DFT results

Task: estimate the HSE06 result for Al2CuAg2 (Imm2, orthorhombic) (remark: doubtful: it includes the strain energy of another functional's geometry).
Answer: ΔH_f -0.1 eV per atom

Q: What does r2SCAN+SOC give for a (001) film of La2SnO (about 9 Å thick (on the ordered crystal's own axes))?
A: The mean density of states in a window of roughly ±0.2 eV centred on E_F is 0.223 states/eV per atom.

Task: estimate the r2SCAN result for phi-AgIn2 (I4/mcm) (remark: doubtful: the k-mesh, or the interpolation on it, may be too coarse).
Answer: cell length a 6.923 Å and c 5.608 Å
As measured, it has a = 6.883, c = 5.615 Å (CuAl2 type).

Task: estimate the r2SCAN result for the point defect Cr_Si in beta-cristobalite SiO2 (I-42d, tetragonal) (1 in 16).
Answer: net μ_spin per cell 2 μB and maximum local spin moment 1.609 μB

Q: What does TASK give for TiSnTaSe6 (P3m1)?
A: The mean density of states in a window of roughly ±0.4 eV centred on E_F is 0.289 states/eV per atom.

Task: estimate the HISS result for Pb3ZnSe4 (Pm-3m, cubic).
Answer: G_VRH 31.13 GPa, Hill-averaged Young's modulus 78.88 GPa, Voigt-Reuss-Hill Poisson ratio ν_VRH 0.267, longitudinal sound velocity v_l (polycrystalline) 3.556 km s⁻¹, transverse acoustic velocity v_T in polycrystalline form 2.005 km s⁻¹ and elastic-constant Debye temperature T_D 221.7 K

Task: estimate the r2SCAN result for Pd4Y3Mg (P4/mmm, tetragonal).
Answer: mean density of states in a window of roughly ±0.4 eV centred on E_F 0.490 states/eV per atom

Q: What does r2SCAN give for perovskite CsCaH3 (Pm-3m)?
A: The Voigt-Reuss-Hill Poisson ratio ν_VRH is 0.174, the longitudinal sound velocity v_l (polycrystalline) is 4.200 km s⁻¹, the transverse acoustic velocity v_T in polycrystalline form is 2.637 km s⁻¹ and the elastic-constant Debye temperature T_D is 320.8 K.

Q: What does r2SCAN give for CsBeBr3 (Cmc21)?
A: The cell length a is 7.538 Å, the unit-cell parameter b is 14.22 Å and the c is 6.285 Å.

Task: estimate the r2SCAN result for the point defect Sb_Al (6-fold site) in Al3Cu2 (P-3m1, trigonal) (1 in 18).
Answer: cell length a 4.152 Å, c 5.032 Å, doped-site bond distance d_avg, averaged over the 6 nearest neighbours 2.650 Å and relative change in mean atomic volume 3.378 %

Q: What does HISS give for ZrSc2S3 (P63/mmc, hexagonal)?
A: The mean density of states in a window of roughly ±0.4 eV centred on E_F is 0.321 states/eV per atom.

Task: estimate the GAM result for the point defect Pd_Pt in CuPtScMg (F-43m, cubic) (1 in 8).
Answer: mean density of states in a window of roughly ±0.4 eV centred on E_F 0.626 states/eV per atom

Task: estimate the PBEsol result for CoAuK2O4 (Pm, monoclinic) (remark: doubtful).
Answer: calculated width of the largest electronic gap close to E_F 0.329 eV

Task: estimate the HSE06 result for the (100) face of AlAu8 (C2/m, monoclinic) (4.4 Å film).
Answer: calculated band gap 0.0 eV

Q: What does r2SCAN+SOC give for the (10-10) face of SnPd2Sc (P63/mmc, hexagonal) (3.9 Å film) (remark: doubtful: it includes the strain energy of another functional's geometry)?
A: The surface energy per unit area is 1.6 J m⁻².

Q: What does HSE06 give for Cd4MgS3TeSe (Cm)?
A: The ρ is 4.690 g/cm^3, the average nearest-neighbor distance ⟨d_NN⟩ is 2.554 Å, the cell length a is 14.15 Å, the unit-cell parameter b is 4.274 Å, the c is 10.45 Å and the β angle of the conventional unit cell is 119.5 °.